DFT results

HISS gives Ba2Cd2Au4ZnCu in C222 (in the unit cell of Ba2Cd2Au4ZnAg) a calculated band-gap energy of 0.0 eV.
r²SCAN+rVV10 predicts that MoBiAs in Cmc21 has a calculated band-gap energy of 0.0 eV.
HSE06 gives PdCu2 in C2/m (at 8 GPa) a calculated band-gap energy of 0.0 eV.
HSE06 predicts that IrIn6 in P4/mmm ((110) biaxial strain, ε = +3%) has a calculated band-gap energy of 0.0 eV.